DFT results

Formula, Space group, System, Theory, Ionization energy [eV]
(11-20) trigonal SnHgS2 surface, "P-3m1, trigonal", 7.3 Å thick layer, rev-vdW-DF2, 4.89
B3NPAs, Cm, "(010) surface, 7.4 Å film", DFT-PBEsol, 5.50
CsSrBi, P4/nmm, "(100) surface, 11.4 Å film", DFT (LDA), 3.08
(010) M-type gadolinium tantalate surface, "C2/c, monoclinic", 11.0 Å thick layer, HSE12, 8.39
(100) tetragonal MgGa2GeN4 surface, "I-42m, tetragonal", 11.4 Å thick layer, PBEsol+D3, 5.69
(010) orthorhombic BeHgZnTe3 surface, "Imm2, orthorhombic", 8.5 Å thick layer, DFT-r2SCAN, 5.15
Li3CuCl4, R3m, "(11-20) surface, 9.5 Å film", DFT-r2SCAN, 5.14
Ga2SnTe, I-42d, "(110) surface, 8.7 Å film", DFT-r2SCAN, 4.61
SrW2O6, C2/m, "(010) surface, 13.2 Å film", DFT-PBEsol, 5.96
(11-20) rhombohedral ordered MgS0.5Te0.5 surface, "R3m, rhombohedral", 12.8 Å thick layer, DFT-r2SCAN, 5.79
(010) monoclinic Ge2Sb2SeTe4 surface, "Cm, monoclinic", 8.9 Å thick layer, HSEsol, 5.05
(11-20) trigonal ordered Ga0.25Al0.75P0.5As0.5 surface, "P3m1, trigonal", 5.9 Å thick layer, DFT-HSE06, 6.02
(11-20) trigonal CdZn2S2Te surface, "P3m1, trigonal", 4.1 Å thick layer, WC, 5.79
(010) monoclinic UAg2Tl2Se4 surface, "C2/m, monoclinic", 6.3 Å thick layer, BEEF-vdW, 4.86
(11-20) trigonal CaMg2AsSb surface, "P3m1, trigonal", 9.0 Å thick layer, DFT-PBEsol, 4.37
Si2Te, -, sheet, DFT-HSE06, 4.42
(010) monoclinic TaNbO5 surface, "P21/m, monoclinic", 3.8 Å thick layer, DFT-PBEsol, 6.77
Ba2InO3F, P4/nmm, "(100) surface, 4.2 Å film", optPBE-vdW, 4.57
silicon diarsenide (SiAs2), -, "neutral Si vacancy (site 2 of 2) in a sheet, supercell size: 48 atoms", DFT-r2SCAN, 5.55
CdZn4Se4Te, R3m, "(11-20) surface, 8.2 Å film", SOGGA, 5.44
SrYAuSe3, P21/m, "(010) surface, 4.1 Å film", optB88-vdW, 5.38
(001) scheelite rubidium perrhenate surface, -, 9.7 Å thick layer, DFT-HSE06, 8.70
rhombohedral indium monosulfide (InS), "R-3m, rhombohedral", "2D form, layer count 1", HSE06+D3, 6.86
monoclinic Zr2Sn3S7Se3, "Cm, monoclinic", "2D form, layer count 1", HSE06+D3, 6.81